Simulation summary

We ran RPBE//rev-vdW-DF2 on CHOH on Al-terminated θ-CuAl2(001) (remark: the same calculation in rev-vdW-DF2 missed its lab check) and found that its formation energy relative to CH4(g), H2O(g) and H2(g) is 1.53 eV.

We ran r2SCAN+rVV10//rev-vdW-DF2 on C2 adsorbed on Ru(0001) precovered with 7.9 O per nm² (1.02 nm² cell) (remark: the same calculation in rev-vdW-DF2 missed its lab check on clean surfaces; the layer rearranges into a higher form than its reference, and a lower one may exist) and found that its formation energy w.r.t. CH4(g) + H2(g) is 4.52 eV and its adsorption energy penalty vs. the clean surface (positive = weaker binding) is 1.38 eV.